DFT results

BaSrTi2O6 (space group R3m)
functional: PET-MAD-S 1.6 (machine-learned potential)
remark: doubtful: the cell and its end members may not have kept one structure
ΔH_mix relative to BaTiO3 (R3m) and SrTiO3 (R3m): 9.581 meV/atom